Within r²SCAN+rVV10, GaInSb₂ [Pmc2₁] is found to have an average volume per atom of 31.4 Å3/atom.
Within r²SCAN+rVV10, Bi₄LaRb₅Te₁₀ [C2/m] is found to have an average volume per atom of 38.7 Å3/atom.
Within r²SCAN+rVV10, BrIn₇MoSb₁₅Sn₄Zn₄ [P1] is found to have an average volume per atom of 32.0 Å3/atom.
NaNi5Ge3 [P4/mmm] was studied in r2SCAN, where its average volume per atom equals 13.5 Å3/atom.